First-principles data

When UAsN (P4/nmm) is calculated with r2SCAN+rVV10, the formation energy per atom is -1.13 eV per atom.
When Cr3Si-type PtTa3 is calculated with DFT (r2SCAN), the bulk modulus B0 is 240 GPa.
When lutetium oxysulfate (Lu2O2(SO4)) (C2/c) is calculated with PBEsol, at 300 K with vibrations, the vibrationally corrected PBEsol equilibrium volume at 300 K is 11.27 Å³/atom.
When Ti3Li2Br8 (P3m1) is calculated with DFT (r2SCAN), the density is 4.24 g/cc, the E_compound − E_competing phases is 60 meV per atom and the cohesive energy Ec is 3.57 eV per atom.
We ran DFT (r2SCAN) on Hf2CsSe6 (Immm) and found that its average volume per atom is 26.5 Å³/atom.
We ran DFT-PBE on Cs4Th3O8 (R-3m) and found that its calculated band gap is 2.11 eV.
When SnHgTl2Se4 (I-42m) is calculated with HSEsol, the average volume per atom is 27.5 Å³/atom.
We ran r2SCAN+rVV10 on cubic perovskite potassium magnesium chloride and found that its average volume per atom is 24.1 Å³/atom.
We ran DFT (r2SCAN) on GaYBa2O5 (Imma) and found that its density is 5.72 g/cc and its cohesive energy Ec is 5.81 eV per atom.
We ran r2SCAN+rVV10 on CrO2Cl2 (P21) and found that its crystal lattice energy is 53.6 kJ mol⁻¹.
When CdKP (Pnma) is calculated with HSEsol, the magnetic moment per atom is 0.00 μ_B/atom.
When SrMnCmO4 (I4mm) is calculated with DFT (r2SCAN), the density is 8.26 g/cc, the E_compound − E_competing phases is 29 meV per atom, the cohesive energy Ec is 5.79 eV per atom and the Fermi-level density of states is 0.14 per eV per atom.
When Rh12Fe3Ce (R-3m) is calculated with DFT (r2SCAN), the formation energy per atom is -0.20 eV per atom.
When Ba2RbIO6 (Fm-3m) is calculated with AFQMC on the volume (with the RPA's size correction and r2SCAN's curve), the AFQMC equilibrium volume is 16.73 Å³/atom and the auxiliary-field QMC bulk modulus B is 87 GPa.
When Mn3LiNaS4 (Fmm2) is calculated with DFT (r2SCAN), the average volume per atom is 21.8 Å³/atom.
When Ba2Ni2O5 (Fdd2) is calculated with DFT-PBEsol, the density is 5.98 g/cc.
When CuPt2B2 (P63/mmc) is calculated with DFT (r2SCAN), the magnetic moment per atom is 0.00 μ_B/atom.
When RbSb2 (C2/m) is calculated with r2SCAN+rVV10, the density is 4.55 g/cc, the E_compound − E_competing phases is -21 meV per atom and the cohesive energy Ec is 2.54 eV per atom.
When NiLiF4 (Cmc21) is calculated with r2SCAN+U, the maximum local moment m_max is 0.92 μ_B, the magnetisation μ0M is 0.00 T and the FM stabilisation energy against the most favourable competing order is -5.7 meV per magnetic atom.
When CoYH4 (Cmcm) is calculated with DFT-PBEsol, the density is 5.35 g/cc and the Fermi-level density of states is 0.17 per eV per atom.
We ran DFT (r2SCAN) on K2SrO4 (P63/mmc) and found that its density is 3.43 g/cc, its E_compound − E_competing phases is 183 meV per atom and its cohesive energy Ec is 3.53 eV per atom.
We ran DFT (r2SCAN) on barium zirconium borate (BaZr(BO3)2) (P21/m) and found that its magnetic moment per atom is 0.00 μ_B/atom.
When CsClF2 (Ibam) is calculated with DFT (r2SCAN), the magnetic moment per atom is 0.00 μ_B/atom.
When Al2BiAsO6 (P-3) is calculated with r2SCAN+rVV10, the density is 5.43 g/cc and the cohesive energy Ec is 5.34 eV per atom.